DFT results

crystal, system, functional, remark, equilibrium coverage at 200 °C and 10 Pa NH3 [per nm²], equilibrium coverage at 300 °C and 10 Pa NH3 [per nm²], equilibrium coverage at 400 °C and 10 Pa NH3 [per nm²]
an adlayer of NH3 on Al/Cu-terminated η2-CuAl(001) (axes b < c < a), 1.23 nm² cell, harmonic free energies on r²SCAN+rVV10//rev-vdW-DF2, "not checked against measurements; rough, and ignores reactions", 0.8, 0.0, 0.0